{"compound": "Cu2NiTiO4", "space_group": "C2/m", "method": "r²SCAN+U", "calculated band-gap energy [eV]": 1.4}